DFT results

crystal; symmetry; functional; atomic volume [Å3/atom]
MgS2; Pa-3; PET-MAD-S 1.6 (machine-learned potential); 19.0
IrAsTe; Pca21; MACE-MPA-0+D3(BJ) (machine-learned potential); 19.7